DFT results

[PBE] CsAuO2 [Cmcm]: formation enthalpy = -0.82 eV atom⁻¹
[r2SCAN] Na2AuP [Cmcm]: formation enthalpy = -0.57 eV atom⁻¹
[PBE] TaRe [Pm-3m]: formation enthalpy = -0.41 eV atom⁻¹
[r²SCAN+U] Cs2MnO3 [C2]: formation enthalpy = -1.71 eV atom⁻¹